Calculated properties

According to DFT-PBEsol, TiMoN$_{2}$ in P-6m2 (+2.4% uniaxial deformation along [1-100], cell otherwise fixed) has a density of states within about 0.2 eV of the Fermi level of 0.630 states/eV per atom and a mean Fermi velocity of 2.602 10⁵ m/s.